initially bare Al(100), after adsorbing 9.4 I per nm², 1.27 nm² cell
functional: r2SCAN+rVV10
remark: a rebuilt layer, which a real surface needn't reach; from a provisional projection
average ICOHP of the I-Al bonds for added I coordinated to 2 Al: -3.62 eV
mean ICOBI per I–Al bond, added I with 2 Al neighbors: 0.60